At the r2SCAN+D3(BJ)-ATM level, Li2Ca4PNSe2 (I4/mmm) shows a formation enthalpy of -1.40 eV/atom. At the DFT-r2SCAN level, Sn2ZrCaO7 (C2) (remark: doubtful) shows an orientationally averaged effective hole mass (harmonic average) of 4.987 m₀. As measured, MgO (Fm-3m) has a band gap of 7.8 eV (direct). According to TASK, MgO (P42/mnm) has a calculated band gap Eg of 5.89 eV. At the DFT-r2SCAN level, V2ZnO6 (Amm2) (at a pressure of 2 GPa) shows a mean high-frequency relative permittivity of 3.847 and a zero-frequency electronic refractive index (directional average) of 1.962. According to DFT (LDA), In6P2AsSb3 (P3m1) has a bulk modulus of 54 GPa. At the r2SCAN+SOC level, RhLa2 (Pnnm) shows a formation enthalpy of -0.59 eV/atom. According to DFT (LDA), InBiNa2S4 (P2/m) has a calculated direct band gap of 1.679 eV. According to MEAM (force field), VPt (P4/mmm) (+2% uniaxial strain along [001], other dimensions held) (remark: without LO-TO splitting) has a highest Γ-point phonon frequency of 271 cm⁻¹. At the DFT (LDA) level, Ga2ZnSe3Te (P1) shows a formation enthalpy of -0.55 eV/atom. According to DFT-r2SCAN, TiWTaC3 (R3) has an average DOS within approximately ±0.2 eV of the Fermi level of 0.858 states/eV per atom, a ħω_p (directional average) of 4.447 eV, an in-plane Drude plasma frequency of 4.690 eV, an intraband plasma frequency ωp (E ∥ c) of 3.917 eV, a ⟨ρλ⟩ (orientational average) of 7.833 10⁻¹⁶ Ω m² and a product of resistivity and electron mean free path in the ab plane of 7.283 10⁻¹⁶ Ω m². According to DFT-r2SCAN, Li3Cs3P2 (R-3m) has a formation enthalpy of -0.56 eV/atom. According to r2SCAN+D3(BJ), PtSnS2TeSe (C2/m) has a ρ of 6.703 g cm⁻³, a ⟨dNN⟩ of 2.500 Å, a unit-cell edge length a of 11.87 Å, a cell parameter along the b axis of 7.553 Å, a cell parameter along the c axis of 8.520 Å and a β (conventional cell) of 130.7 degrees.